## Pd6 Sb2 Sn1 in #189, (10-10) surface, 19.3 Å thick film
r2SCAN results
electronic density of states near the Fermi level (within about 0.2 eV): 0.351 states/eV per atom

## As2 In7 N2 P3 in #8
MACE-MPA-0 (machine-learned potential) results
G_Hill: 26.96 GPa
aggregate Young's modulus Y (VRH): 71.60 GPa
polycrystalline Poisson's ratio ν (Hill average): 0.328
H_V (empirical estimate): 4.072 GPa

## Bi2 Ga1 Ti3 Zr3 in #189
r2SCAN results
formation energy per atom: -0.51 eV/atom

## Co2 Mg1 V1 in #123
PBEsol results
formation energy per atom: -0.09 eV/atom

## As4 Ca1 Cu8 in #87, (101) surface, 7.1 Å thick film
r2SCAN results
mean distance to the closest neighbouring atom: 2.390 angstrom
separation of the film's two opposite outermost atomic planes: 6.513 angstrom
closest atom–atom distance: 2.285 angstrom

## Ti2InN MAX phase, (11-20) surface, 7.6 Å thick film
optPBE-vdW results
remark: doubtful: it includes the strain energy of another functional's geometry
surface formation energy: 1.84 J m-2

## Cu1 Mg1 Sc1 Zn1 in #216, (110) surface, 4.5 Å thick film
HSE06 results
electronic density of states near the Fermi level (within about 0.2 eV): 0.415 states/eV per atom

## AlOCl in Pca21, sheet, 1 layer
r²SCAN+D3(BJ) results
energy of cleavage: 0.17 J m-2

## CaPd4In2, (100) film, about 8 Å thick (on the ordered crystal's own axes), with Ga for the outermost In
HSE06 results
work function: 4.31 eV

## Zn2SeTe in I-42d
PET-OMat-S (machine-learned potential) results
remark: without LO-TO splitting
ω_max(Γ): 196 cm-1

## Hf4 Rh3 Zn1 in #139, (100) surface, 9.2 Å thick film
r2SCAN results
work function: 4.07 eV

## ordered Al2Te1.5S1.5 in #8
r²SCAN+D4 results
remark: doubtful: it includes the strain energy of another functional's geometry
excess enthalpy over a mechanical mixture of I41md Al2S3 and I41md Al2Te3: -25.08 meV per atom

## Br3 Cs1 Zn1 in #12
HSE06 results
theoretical minimum vertical band gap: 5.062 eV

## Mg5Rh4Pt in P4/mmm, (110) surface, 8.7 Å film
HSE06 results
theoretical band-gap energy: 0.00 eV

## Br6 Ca2 Mn1, Se_{Br} defect (next to 2 Ca and 1 Mn) in a sheet, site fraction 1/18
r2SCAN results
remark: doubtful
electron affinity: 5.86 eV

## NiCuTe in F-43m, (110) surface, 6.1 Å film
PBEsol results
work function: 4.85 eV

## Nb1 Ru6 Ta2 Ti3 in #99, Vac_{Ru}[0] defect (next to 2 Nb and 6 Ti), vs. pure elements, 24 atoms/cell
r2SCAN results
ΔE_f: 1.89 eV

## HfNbCrN3 in C2/m
HISS results
remark: not the ground state
V/N: 10.7 Å^3/atom

## Ge4 Ni3 Pd3 Pt2 Si4 in #107
SCAN+rVV10 results
electronic density of states near the Fermi level (within about 0.4 eV): 0.276 states/eV per atom

## In1 Ni1 Rh1 Zr1 in #216, Vac_{Zr}[0] defect, vs. pure elements, 32 atoms/cell
r²SCAN+rVV10+SOC results
remark: doubtful
ΔE_f: 3.59 eV

## Na2 O3 Pd1 in #12, Ca_{Na} defect (site 2 of 3), site fraction 1/12
r2SCAN results
remark: doubtful: a missing or small moment may come from starting with too little spin, or none
energy of substitution: -2.55 eV

## Rb2Co2NiS4 in Fmmm, Pd substituting for Ni, 1 in 4
PET-OMat-S (machine-learned potential) results
energy of substitution: 0.07 eV

## Au1 Sc1 Zn1 in #189
HSE06 results
V/N: 18.2 Å^3/atom

## Au3 Pd12 Sb1 in #123, Au_{Pd}[0] defect (site 5 of 5), vs. pure elements, 32 atoms/cell
PBEsol results
ΔE_f: 0.18 eV

## In12 La3 Mg1 in #123
r2SCAN results
electronic density of states near the Fermi level (within about 0.4 eV): 0.409 states/eV per atom

## As1 Ca2 Cs2 P1 in #99, Bi_{P} defect, 25% Bi-doped
HSE06 results
cell length a: 5.200 angstrom
lattice parameter c: 8.341 angstrom
average of the 4 shortest interatomic distances from the doping site: 3.217 angstrom
lattice volume change on a per-atom basis: 3.887 %

## PdCuSn4 in Fmmm, neutral Pd-on-Cu antisite, 24-atom cell
HSE06 results
electronic density of states near the Fermi level (within about 0.4 eV): 0.349 states/eV per atom

## Ca1 F6 Ti1 in #166
r²SCAN+D3(BJ)-ATM results
V/N: 11.9 Å^3/atom

## Ge2 La1 Pd4 in #136, Sn_{Ge} defect, site fraction 1/8
r2SCAN results
electronic density of states near the Fermi level (within about 0.4 eV): 0.522 states/eV per atom

## Hg2Zn3SeTe4 in Cm, Sb substituting for Te (site 3 of 4), 1 in 12
mBEEF results
remark: doubtful: it includes the strain energy of another functional's geometry
energy of substitution: 1.33 eV

## Br4 Cs2 Mg1 in #139, (100) surface, 13.4 Å thick film
LDA results
surface formation energy: 0.23 J m-2

## BaCu3InS4 in Ama2, Al substituting for In, 1 in 4
AM05 results
remark: doubtful: it includes the strain energy of another functional's geometry
energy of substitution: -1.29 eV